Simulation summary

With DFT-r2SCAN, we obtain for Zn2Rh4Ba3 [C2/m, no. 12] a mean Bader effective charge Q_B of Ba of 1.14 e, a mean Bader effective charge Q_B of Rh of -0.87 e and a mean Bader effective charge Q_B of Zn of 0.03 e.
Calculations on Ga3Pt9B4 [P-62c, no. 190] with DFT-r2SCAN yield a mean Bader effective charge Q_B of Pt of -0.46 e, a mean Bader effective charge Q_B of Ga of 0.90 e and a mean Bader effective charge Q_B of B of 0.35 e.
With r²SCAN+rVV10, we obtain for USc2Na2Se6 [C2/m, no. 12] a mean Bader effective charge Q_B of Na of 0.86 e, a mean Bader effective charge Q_B of Sc of 1.81 e, a mean Bader effective charge Q_B of U of 1.99 e and a mean Bader effective charge Q_B of Se of -1.22 e.
With DFT-r2SCAN, we obtain for HfZrTiNi2Pd2As4 [Pm] a mean Bader effective charge Q_B of Hf of 1.75 e, a mean Bader effective charge Q_B of Zr of 1.66 e, a mean Bader effective charge Q_B of Ti of 1.41 e, a mean Bader effective charge Q_B of Ni of -0.13 e, a mean Bader effective charge Q_B of Pd of -0.48 e and a mean Bader effective charge Q_B of As of -0.90 e.
Calculations on SrZrPt2Ga2 [P-3m1] with DFT-r2SCAN yield a mean Bader effective charge Q_B of Sr of 1.43 e, a mean Bader effective charge Q_B of Zr of 1.76 e, a mean Bader effective charge Q_B of Pt of -1.65 e and a mean Bader effective charge Q_B of Ga of 0.06 e.
Calculations on RhIn3 [P42/mnm] with DFT-r2SCAN yield a mean Bader effective charge Q_B of Rh of -0.91 e and a mean Bader effective charge Q_B of In of 0.30 e.
Calculations on C14H8O2N2Br2 [P-1, no. 2] with r²SCAN+rVV10 yield a mean Bader effective charge Q_B of C of 0.21 e, a mean Bader effective charge Q_B of H of 0.28 e, a mean Bader effective charge Q_B of O of -1.19 e, a mean Bader effective charge Q_B of N of -1.29 e and a mean Bader effective charge Q_B of Br of -0.10 e.
Calculations on AlAgMg6Ba2 [R-3m, no. 166] with DFT-r2SCAN yield a mean Bader effective charge Q_B of Ba of 1.11 e, a mean Bader effective charge Q_B of Mg of 0.96 e, a mean Bader effective charge Q_B of Ag of -4.05 e and a mean Bader effective charge Q_B of Al of -3.93 e.
Calculations on Ga2CoY5 [Pbam, no. 55] with DFT-r2SCAN yield a mean Bader effective charge Q_B of Y of 1.34 e, a mean Bader effective charge Q_B of Co of -2.48 e and a mean Bader effective charge Q_B of Ga of -2.12 e.
Calculations on Pt2IrV3 [Imma, no. 74] with DFT-r2SCAN yield a mean Bader effective charge Q_B of V of 1.15 e, a mean Bader effective charge Q_B of Ir of -1.17 e and a mean Bader effective charge Q_B of Pt of -1.14 e.
Calculations on MgBiLiF6 [P-31c, no. 163] with DFT-r2SCAN yield a mean Bader effective charge Q_B of Li of 0.92 e, a mean Bader effective charge Q_B of Bi of 2.30 e, a mean Bader effective charge Q_B of Mg of 1.79 e and a mean Bader effective charge Q_B of F of -0.83 e.
Calculations on Ti3NbV2P6O24 [R3, no. 146] with r²SCAN+U yield a mean Bader effective charge Q_B of Ti of 2.18 e, a mean Bader effective charge Q_B of Nb of 2.92 e, a mean Bader effective charge Q_B of V of 1.63 e, a mean Bader effective charge Q_B of P of 3.90 e and a mean Bader effective charge Q_B of O of -1.51 e.
Calculations on InNi2Ce2 [P4/mbm, no. 127] with DFT-r2SCAN yield a mean Bader effective charge Q_B of Ce of 1.22 e, a mean Bader effective charge Q_B of Ni of -0.96 e and a mean Bader effective charge Q_B of In of -0.52 e.
With DFT-r2SCAN, we obtain for Zr3Sc2 [R-3m, no. 166] a mean Bader effective charge Q_B of Sc of 0.89 e and a mean Bader effective charge Q_B of Zr of -0.60 e.
Calculations on Gd6BCl12 [R-3, no. 148] with r²SCAN+rVV10 yield a mean Bader effective charge Q_B of Gd of 1.86 e, a mean Bader effective charge Q_B of B of -2.28 e and a mean Bader effective charge Q_B of Cl of -0.74 e.
Calculations on Hf5B6 [Cmmm, no. 65] with DFT-r2SCAN yield a mean Bader effective charge Q_B of Hf of 1.41 e and a mean Bader effective charge Q_B of B of -1.17 e.
With r²SCAN+rVV10, we obtain for C14H12Br2CdN4S2 [P-1] a mean Bader effective charge Q_B of Cd of 1.10 e, a mean Bader effective charge Q_B of C of 0.22 e, a mean Bader effective charge Q_B of N of -1.39 e, a mean Bader effective charge Q_B of H of 0.19 e, a mean Bader effective charge Q_B of S of 0.15 e and a mean Bader effective charge Q_B of Br of -0.62 e.
With DFT-r2SCAN, we obtain for orthorhombic strontium tin oxide [Pnma, no. 62] a mean Bader effective charge Q_B of Sr of 1.63 e, a mean Bader effective charge Q_B of Sn of 2.58 e and a mean Bader effective charge Q_B of O of -1.40 e.
With r²SCAN+rVV10, we obtain for C18H22N4O8 [P-1] a mean Bader effective charge Q_B of C of 0.32 e, a mean Bader effective charge Q_B of H of 0.32 e, a mean Bader effective charge Q_B of O of -1.10 e and a mean Bader effective charge Q_B of N of -1.02 e.
With r²SCAN+rVV10, we obtain for LiI (lithium iodide) [Fm-3m, no. 225] a mean Bader effective charge Q_B of Li of 0.91 e and a mean Bader effective charge Q_B of I of -0.91 e.
With DFT-r2SCAN, we obtain for LaGeN2 [C2/c, no. 15] a mean Bader effective charge Q_B of La of 1.93 e, a mean Bader effective charge Q_B of Ge of 1.43 e and a mean Bader effective charge Q_B of N of -1.68 e.
Calculations on Ga2Ag3La4 [P-3m1, no. 164] with DFT-r2SCAN yield a mean Bader effective charge Q_B of La of 1.22 e, a mean Bader effective charge Q_B of Ag of -0.83 e and a mean Bader effective charge Q_B of Ga of -1.21 e.
Calculations on Al2ZnCu4Sc [R-3m, no. 166] with DFT-r2SCAN yield a mean Bader effective charge Q_B of Sc of 1.53 e, a mean Bader effective charge Q_B of Cu of -1.04 e, a mean Bader effective charge Q_B of Zn of 0.17 e and a mean Bader effective charge Q_B of Al of 1.22 e.
With DFT-r2SCAN, we obtain for BiLaO3 [R-3, no. 148] a mean Bader effective charge Q_B of La of 2.13 e, a mean Bader effective charge Q_B of Bi of 1.85 e and a mean Bader effective charge Q_B of O of -1.32 e.
Calculations on CuAlSe2 (copper aluminum selenide) [P42/m, no. 84] with r²SCAN+rVV10 yield a mean Bader effective charge Q_B of Cu of 0.33 e, a mean Bader effective charge Q_B of Al of 2.22 e and a mean Bader effective charge Q_B of Se of -1.28 e.
With DFT-r2SCAN, we obtain for RhSr2F7 [P21/c, no. 14] a mean Bader effective charge Q_B of Sr of 1.74 e, a mean Bader effective charge Q_B of Rh of 1.65 e and a mean Bader effective charge Q_B of F of -0.73 e.
With r²SCAN+U, we obtain for Ti3V2SbP6O24 [R3, no. 146] a mean Bader effective charge Q_B of Ti of 2.38 e, a mean Bader effective charge Q_B of V of 1.63 e, a mean Bader effective charge Q_B of Sb of 2.14 e, a mean Bader effective charge Q_B of P of 3.90 e and a mean Bader effective charge Q_B of O of -1.50 e.
With r²SCAN+U+rVV10, we obtain for CuLiRbBr4 [P-1, no. 2] a mean Bader effective charge Q_B of Rb of 0.87 e, a mean Bader effective charge Q_B of Li of 0.91 e, a mean Bader effective charge Q_B of Cu of 0.75 e and a mean Bader effective charge Q_B of Br of -0.63 e.
With r²SCAN+rVV10, we obtain for ZrSc4Sb5 [Immm, no. 71] a mean Bader effective charge Q_B of Sc of 1.57 e, a mean Bader effective charge Q_B of Zr of 1.56 e and a mean Bader effective charge Q_B of Sb of -1.57 e.
With DFT-r2SCAN, we obtain for AlCuY2 [Amm2, no. 38] a mean Bader effective charge Q_B of Y of 1.45 e, a mean Bader effective charge Q_B of Cu of -1.75 e and a mean Bader effective charge Q_B of Al of -1.14 e.
With DFT-r2SCAN, we obtain for CrTaP4 [Cm, no. 8] a mean Bader effective charge Q_B of Ta of 1.54 e, a mean Bader effective charge Q_B of Cr of 0.98 e and a mean Bader effective charge Q_B of P of -0.63 e.
With DFT-r2SCAN, we obtain for ordered Cd0.5Zn0.5S [Pmn21, no. 31] a mean Bader effective charge Q_B of Cd of 0.94 e, a mean Bader effective charge Q_B of Zn of 0.98 e and a mean Bader effective charge Q_B of S of -0.96 e.